Calculated properties

Task: estimate the r²SCAN result for tetragonal KFr2AsH2F4 [I4/mmm].
Answer: hole mass (harmonic mean over directions) 0.959 m_e

Task: estimate the HSE06 result for pyrite-type TiO2 [Pa-3].
Answer: calculated band gap 2.9 eV
Measurements on TiO2 (TiO2(B)) find a band gap of 3.0 eV (n-type).

Q: What does HSE06 give for cubic SiGe [I213]?
A: The volume is 19 Å³/atom.

Task: estimate the DD-RSH-CAM result for tetragonal potassium azide [I4/mcm].
Answer: calculated band gap 7.9 eV

Q: What does PBEsol give for orthorhombic Pd2MgCa2 [Immm] (remark: without LO-TO splitting)?
A: The top optical phonon is 289 cm-1.

Task: estimate the HSE06 result for rhombohedral Cu3PtTa2 [R-3m].
Answer: calculated band gap 0.0 eV

Q: What does r²SCAN give for trigonal Ag2RbFrTe2 [P-3m1] (with the lattice vectors of FrKAg2Te2)?
A: The calculated smallest direct gap is 0.921 eV.

Task: estimate the HSE06 result for trigonal AlInSrGe2 [P3m1].
Answer: lowest optical phonon at the zone centre (negative if imaginary) 60.09 cm⁻¹

Task: estimate the MN15-L result for ThCr2Si2-type Co2LaP2 (at 2 GPa).
Answer: net moment 0.5 μB/atom
In experiments on Co2LaP2 (tetragonal, I4/mmm) at ambient pressure, the saturation moment per atom is 0.156 μB (magnetic measurement).

Q: What does HSE12 give for hexagonal BiFeV [P63/mmc] (remark: doubtful: the cell isn't fully relaxed)?
A: The net moment is 2.0 μB/atom.

Task: estimate the r²SCAN result for tetragonal ZnCdMg2S4 [P-4m2].
Answer: static permittivity 8

Q: What does r2SCAN+D3(BJ) give for PNO2Br6 [C2/m] (remark: doubtful)?
A: The mean electron mass is 7.52 m_e.

Task: estimate the PBEsol result for trigonal Eu2O2Se [P-3m1] (-3% [11-20] uniaxial strain, lateral dimensions fixed).
Answer: net moment 2.4 μB/atom

Task: estimate the PBEsol result for Mg3Hf5ZrIn3 [P-1].
Answer: density of states within about 0.4 eV of the Fermi level 0.819 states/eV per atom, highest zone-centre vibration of the computed cell 273.4 cm⁻¹ and energy of mixing from MgZr2In and MgHf2In in the P4/mmm structure -1.006 meV/atom

Q: What does mBEEF give for orthorhombic HgLiFrTeSe [C2221]?
A: The mean electron mass is 0.16 m_e.

Q: What does PET-OMat-S (machine-learned potential) give for hexagonal Cu2Hf [P6/mmm] ((0001)-plane biaxial strain: +2.25%)?
A: The volume is 15 Å³/atom.

Q: What does PBEsol give for hexagonal AlMo4MgC2 [P-6m2]?
A: The phonon-limited resistivity at 300 K is 19 μΩ cm.

Task: estimate the PBEsol result for Sr4ZnCdAs4 [Cm] (remark: without LO-TO splitting).
Answer: top optical phonon 193 cm-1

Task: estimate the LDA result for rhombohedral Ba4N2FCl [R-3m].
Answer: volume 24 Å³/atom

Task: estimate the HSE06 result for orthorhombic Ni2Ti [Cmcm] (uniaxial [010] strain of +2%).
Answer: calculated band gap 0.0 eV

Task: estimate the r²SCAN result for orthorhombic CuCo2Ti2 [Immm].
Answer: calculated band gap 0.0 eV

Q: What does r²SCAN give for orthorhombic LiAu [Pmma]?
A: The density of states within about 0.4 eV of the Fermi level is 0.229 states/eV per atom and the highest zone-centre vibration of the computed cell is 343.1 cm⁻¹.

Task: estimate the PBEsol result for YZrP2 [P4/mmm].
Answer: elastic constant C13 29.10 GPa, elastic constant C33 304.7 GPa, elastic constant C44 51.51 GPa, Drude plasma energy (mean over directions) 5.190 eV, Drude plasma energy (in the basal plane) 5.070 eV and Drude plasma energy (along c) 5.422 eV

Q: What does r2SCAN+SOC give for tetragonal Ga4YSr [I-4m2]?
A: The density of states within about 0.2 eV of the Fermi level is 0.523 states/eV per atom.

Q: What does HSE06 give for cubic SnRu2Zr [Fm-3m] (remark: doubtful)?
A: The calculated smallest direct gap is 0.558 eV.

Q: What does PBEsol give for wurtzite BeSe [P63mc]?
A: The highest zone-centre vibration of the computed cell is 567.9 cm⁻¹.

Q: What does PBEsol+D3 give for delafossite silver aluminium oxide [R-3m] (+3% shear, axes [0001] and [11-20])?
A: The energy relative to the unstrained cell is 0.098 meV/atom and the shear stress is 0.102 GPa.

Task: estimate the r2SCAN+rVV10 result for orthorhombic Ir2VTaO8 [Immm] ((001)-plane biaxial strain: -0.5%).
Answer: density of states within about 0.4 eV of the Fermi level 0.303 states/eV per atom, spin polarisation near the Fermi level 24.83 % and largest spin moment on one atom 1.048 μB

Task: estimate the revM06 result for monoclinic InTlNa2Cl4 [P2/m].
Answer: calculated smallest direct gap 5.178 eV

Task: estimate the PET-OMat-S (machine-learned potential) result for tetragonal Zn2HgMgSe4 [P-4m2] ((001)-plane biaxial strain: -4.5%).
Answer: lowest optical phonon at the zone centre (negative if imaginary) 26.08 cm⁻¹

Task: estimate the B1WC result for InGaAlN3 [P3m1] (-1% biaxial strain in the (11-20) plane).
Answer: calculated band gap 1.9 eV

Task: estimate the PBEsol result for tetragonal ZrHfCN [I41md].
Answer: density of states within about 0.2 eV of the Fermi level 0.231 states/eV per atom, shear modulus (Hill average) 193.6 GPa, Young's modulus (Hill average) 465.2 GPa, elastic constant C11 573.3 GPa, elastic constant C12 109.0 GPa and elastic constant C13 106.3 GPa